First-principles data

formula; space group; case; method; remark; overall reaction energy per atom removed [eV]
surface-fluorinated monoclinic HfO₂(-111) (F coverage: 18.3 atoms/nm²); -; reaction Hf* + 4 F* + SiCl4(g) → Hf vacancy + HfF3Cl(g) + SiFCl3(g) at a top Hf atom (originally bonded to already come out onto the surface, 6.3 Å from its site, and has 6 F), reconstructed surface, 1.31 nm² cell; ωB97M-V//r2SCAN+rVV10; "r2SCAN+rVV10 missed its lab check on which materials etch; the surface has many rebuilt forms, and lower ones may exist; the surface is metastable, as it has a lower form"; 2.60
beta-PbF₂ (111); -; reaction Pb* + 2 F* + Hacac(g) → Pb vacancy + PbF(acac)(g) + HF(g) at a top Pb atom (originally bonded to 7 F), periodic surface cell, 1.35 nm² in area; HSE06-D3(BJ)//r2SCAN+rVV10; "r2SCAN+rVV10 missed its lab check on which materials etch; the vacancy's form may be peculiar to r2SCAN+rVV10"; 2.82
fluorinated wz-ZnO(10-10), 11.9 F nm⁻²; -; reaction Zn* + 2 F* + 2 HBr(g) → Zn vacancy + ZnBr2(g) + 2 HF(g) at a top Zn atom (originally bonded to 4 F and 1 O), periodic surface cell, 1.34 nm² in area; HSE06-D3(BJ)//r2SCAN+rVV10; "r2SCAN+rVV10 missed its lab check on which materials etch; the surface is metastable, as it has a lower form"; 0.76
α-AlF3(01-12) with one added AlF3 unit; -; reaction Al* + 3 F* + TMEDA(g) → AlF3(TMEDA)(g) (TMEDA = tetramethylethylenediamine) at the added Al atom (originally bonded to 5 F), 1.92 nm² cell; HSE06-D3(BJ)//r2SCAN+rVV10; not checked against measurements; 1.08
HfF₄ (100) surface; -; reaction Hf* + 4 F* + 2 Ga(NMe2)3(g) → Hf vacancy + HfF2(NMe2)2(g) + 2 GaF(NMe2)2(g) at a top Hf atom (originally bonded to 6 F), periodic surface cell, 1.52 nm² in area; ωB97M-V//r2SCAN+rVV10; r2SCAN+rVV10 missed its lab check on which materials etch; 4.54
bulk LiF; Fm-3m; etch reaction LiF(s) + HBr(g) → LiBr(g) + HF(g); ωB97M-V//r2SCAN+rVV10; only r2SCAN+rVV10 has a lab check's verdict; 2.43
HfF₄(100) with a single HfF₄ unit added; -; reaction Hf* + 4 F* + NH3(g) → HfF4(NH3)(g) at the added Hf atom (originally bonded to 6 F), periodic surface cell, 1.52 nm² in area; RPBE//r2SCAN+rVV10; not checked against measurements; -0.86
fluorinated β-Ga₂O₃ (010) surface with an F coverage of 11.6 nm⁻²; -; reaction Ga* + 3 F* + H2(g) → Ga vacancy + GaHF2(g) + HF(g) at a top Ga atom (originally bonded to 3 F and 2 O), periodic surface cell, 1.37 nm² in area; r2SCAN+rVV10; "this method missed its lab check on which materials etch; the surface is metastable, as it has a lower form"; 5.29
bulk Al2O3; R-3c; etch reaction 1/2 Al2O3(s) + 3 HCl(g) + 2 PMe3(g) → AlCl3(PMe3)2(g) + 1.5 H2O(g); rev-vdW-DF2//r2SCAN+rVV10; only r2SCAN+rVV10 has a lab check's verdict; -0.92
beta-ZrF₄ (-111); -; reaction Zr* + 4 F* + CH3OH(g) → Zr vacancy + ZrF3(OCH3)(g) + HF(g) at a top Zr atom (originally bonded to 6 F), periodic surface cell, 1.80 nm² in area; ωB97M-V//r2SCAN+rVV10; r2SCAN+rVV10 missed its lab check on which materials etch; 3.09
clean bixbyite In₂O₃(111); -; reaction In* + 3 HCl(g) + 2 THF(g) → In vacancy holding 3 H + InCl3(THF)2(g) at a top In atom (originally bonded to 5 O), periodic surface cell, 1.78 nm² in area; rev-vdW-DF2//r2SCAN+rVV10; not checked against measurements; -2.95
crystalline ZnF₂; P42/mnm; etch reaction ZnF2(s) + 2 C2H6(g) → Zn(C2H5)2(g) + 2 HF(g); r2SCAN+rVV10; -; 4.88
bulk MgF2; P42/mnm; etch reaction MgF2(s) + 2 HNMe2(g) → Mg(NMe2)2(g) + 2 HF(g); HSE06-D3(BJ)//r2SCAN+rVV10; only r2SCAN+rVV10 has a lab check's verdict; 7.01
crystalline LaF₃; P-3c1; etch reaction LaF3(s) + pyridine(g) → LaF3(py)(g) (py = pyridine); r2SCAN+rVV10; -; 3.51